Simulation summary

crystal  space group  method  result
Rb2NaOBr  P4/mmm  r2SCAN+rVV10  electrons per atom (filled shells, Rb 4p) 6.0; band centre from the valence band top (filled shells, Rb 4p) -11.15 eV; electrons per atom (filled shells, O 2p) 5.4; band centre from the valence band top (filled shells, O 2p) -0.58 eV; electrons per atom (filled shells, Br 4p) 5.7; band centre from the valence band top (filled shells, Br 4p) -3.62 eV
KNiAsO<sub>4</sub>  R-3  r2SCAN+U  electrons per atom (filled shells, As 4p) 1.2; band centre from the valence band top (filled shells, As 4p) -4.79 eV; electrons per atom (filled shells, O 2p) 5.1; band centre from the valence band top (filled shells, O 2p) -2.57 eV
La7Co4InGe12  P4/m  r2SCAN meta-GGA  electrons per atom (filled shells, Ge 4p) 2.7; band centre from the Fermi level (filled shells, Ge 4p) -2.65 eV
C<sub>12</sub>H<sub>12</sub>F<sub>3</sub>NO<sub>3</sub>S  P1  r2SCAN+rVV10  electrons per atom (filled shells, N 2p) 3.5; band centre from the valence band top (filled shells, N 2p) -4.56 eV; electrons per atom (filled shells, S 3p) 1.5; band centre from the valence band top (filled shells, S 3p) -6.90 eV; electrons per atom (filled shells, F 2p) 5.1; band centre from the valence band top (filled shells, F 2p) -5.74 eV
Y<sub>3</sub>Ir<sub>2</sub>Si<sub>3</sub>  Cmcm  r2SCAN meta-GGA  electrons per atom (filled shells, Y 4d) 2.1; band centre from the Fermi level (filled shells, Y 4d) -2.69 eV; electrons per atom (filled shells, Ir 5d) 8.1; band centre from the Fermi level (filled shells, Ir 5d) -3.33 eV; electrons per atom (filled shells, Si 3p) 2.9; band centre from the Fermi level (filled shells, Si 3p) -3.46 eV
C<sub>30</sub>H<sub>26</sub>Cu<sub>3</sub>N<sub>4</sub>O<sub>10</sub>  P-1  r2SCAN+rVV10  electrons per atom (filled shells, N 2p) 3.2; band centre from the valence band top (filled shells, N 2p) -5.97 eV; electrons per atom (filled shells, H 1s) 0.6; band centre from the valence band top (filled shells, H 1s) -6.54 eV; electrons per atom (filled shells, Cu 3d) 9.2; band centre from the valence band top (filled shells, Cu 3d) -2.95 eV
Ti<sub>2</sub>TlC MAX phase  -  r2SCAN meta-GGA  electrons per atom (filled shells, Ti 3d) 2.8; band centre from the Fermi level (filled shells, Ti 3d) -2.23 eV; electrons per atom (filled shells, Tl 6s) 1.3; band centre from the Fermi level (filled shells, Tl 6s) -6.54 eV; electrons per atom (filled shells, Tl 6p) 2.2; electrons per atom (filled shells, C 2p) 3.4
La<sub>2</sub>Ni<sub>4</sub>InSn<sub>3</sub>  P-4m2  r2SCAN meta-GGA  electrons per atom (filled shells, In 5s) 1.2; band centre from the Fermi level (filled shells, In 5s) -5.77 eV; electrons per atom (filled shells, In 5p) 2.2; band centre from the Fermi level (filled shells, In 5p) -2.90 eV; electrons per atom (filled shells, Sn 5s) 1.4; band centre from the Fermi level (filled shells, Sn 5s) -7.71 eV
Sr<sub>2</sub>HfO<sub>4</sub>  P4<sub>2</sub>/ncm  r2SCAN meta-GGA  electrons per atom (filled shells, Hf 5d) 1.8; band centre from the valence band top (filled shells, Hf 5d) -2.65 eV; electrons per atom (filled shells, O 2p) 5.2; band centre from the valence band top (filled shells, O 2p) -1.43 eV
Pu2NaF6  I4/mmm  r2SCAN+U  electrons per atom (filled shells, Pu 6d) 0.8; band centre from the Fermi level (filled shells, Pu 6d) -8.34 eV; electrons per atom (filled shells, Pu 5f) 5.6; band centre from the Fermi level (filled shells, Pu 5f) -1.42 eV; electrons per atom (filled shells, F 2p) 5.5; band centre from the Fermi level (filled shells, F 2p) -7.72 eV
PrRuO3  Pnma  r2SCAN meta-GGA  electrons per atom (filled shells, Pr 5d) 1.2; band centre from the valence band top (filled shells, Pr 5d) -4.98 eV; electrons per atom (filled shells, Ru 4d) 6.3; band centre from the valence band top (filled shells, Ru 4d) -2.74 eV; electrons per atom (filled shells, O 2p) 4.9; band centre from the valence band top (filled shells, O 2p) -4.66 eV
C<sub>12</sub>H<sub>15</sub>Cl<sub>2</sub>NO<sub>2</sub>S  Cc  r2SCAN+rVV10  electrons per atom (filled shells, C 2p) 2.9; band centre from the valence band top (filled shells, C 2p) -4.24 eV; electrons per atom (filled shells, H 1s) 0.7; band centre from the valence band top (filled shells, H 1s) -4.60 eV; electrons per atom (filled shells, O 2p) 4.8; band centre from the valence band top (filled shells, O 2p) -3.21 eV
C<sub>14</sub>H<sub>20</sub>O<sub>3</sub>S  C2  r2SCAN+rVV10  electrons per atom (filled shells, S 3p) 1.8; band centre from the valence band top (filled shells, S 3p) -7.02 eV
BiRuTe  P2<sub>1</sub>/c  r2SCAN meta-GGA  electrons per atom (filled shells, Bi 6s) 1.8; band centre from the valence band top (filled shells, Bi 6s) -10.85 eV; electrons per atom (filled shells, Bi 6p) 3.1; band centre from the valence band top (filled shells, Bi 6p) -2.81 eV; electrons per atom (filled shells, Ru 4d) 7.5; band centre from the valence band top (filled shells, Ru 4d) -2.12 eV
arsenopyrite-type RuSbTe  P2<sub>1</sub>/c  r2SCAN meta-GGA  electrons per atom (filled shells, Te 5s) 1.7; band centre from the valence band top (filled shells, Te 5s) -11.95 eV; electrons per atom (filled shells, Te 5p) 4.0; band centre from the valence band top (filled shells, Te 5p) -3.81 eV
AgZn<sub>4</sub>Al<sub>2</sub>  R-3m  r2SCAN meta-GGA  electrons per atom (filled shells, Ag 4d) 9.9; band centre from the Fermi level (filled shells, Ag 4d) -5.36 eV; electrons per atom (filled shells, Zn 3d) 10; band centre from the Fermi level (filled shells, Zn 3d) -7.79 eV; electrons per atom (filled shells, Al 3p) 2.5; band centre from the Fermi level (filled shells, Al 3p) -4.23 eV